{"formula": "Al2B2P3As", "sg": "P3m1", "xc": "DFT (PBEsol)", "Debye characteristic temperature from elastic data [K]": 545.3}
{"formula": "Cs3RbPd2Se4", "sg": "C2", "xc": "PET-OMAD-S+D3(BJ) (machine-learned potential)", "Debye characteristic temperature from elastic data [K]": 172.6}
{"formula": "CdAlPS", "sg": "R3m", "xc": "DFT (LDA)", "Debye characteristic temperature from elastic data [K]": 345.2}
{"formula": "CaLa2Au", "sg": "R-3m", "xc": "DFT (PBEsol)", "Debye characteristic temperature from elastic data [K]": 118.0}
{"formula": "Zn4SSe2Te", "sg": "Cmmm", "xc": "DFT (r2SCAN)", "Debye characteristic temperature from elastic data [K]": 305.0}
{"formula": "Sc2SiTe", "sg": "R-3m", "xc": "DFT (PBEsol)", "Debye characteristic temperature from elastic data [K]": 350.2}
{"formula": "Li5VO5", "sg": "C2/m", "xc": "CAM-B3LYP", "Debye characteristic temperature from elastic data [K]": 827.2}
{"formula": "SnGe3STe3", "sg": "Pm", "xc": "DFT (r2SCAN)", "Debye characteristic temperature from elastic data [K]": 202.2}
{"formula": "Zr2CP", "sg": "R-3m", "xc": "DFT (PBEsol)", "Debye characteristic temperature from elastic data [K]": 585.3}
{"formula": "RbK2TlBr4", "sg": "P2/m", "xc": "DFT (PBEsol)", "Debye characteristic temperature from elastic data [K]": 139.6}
{"formula": "BeZn4Te5", "sg": "R3m", "xc": "DFT (PBEsol)", "Debye characteristic temperature from elastic data [K]": 238.8}
{"formula": "RuAu", "sg": "P4/nmm", "xc": "HISS", "Debye characteristic temperature from elastic data [K]": 305.6}
{"formula": "Ga5P4Sb", "sg": "Imm2", "xc": "PET-MAD-S 1.6 (machine-learned potential)", "Debye characteristic temperature from elastic data [K]": 371.3}
{"formula": "MgHgS2", "sg": "R3m", "xc": "N12", "Debye characteristic temperature from elastic data [K]": 222.7}
{"formula": "HgSnSe2", "sg": "P4/mmm", "xc": "DFT (PBEsol)", "Debye characteristic temperature from elastic data [K]": 194.1}
{"formula": "Sc6AlFeO2", "sg": "Fm-3m", "xc": "MACE-MPA-0 (machine-learned potential)", "Debye characteristic temperature from elastic data [K]": 463.9}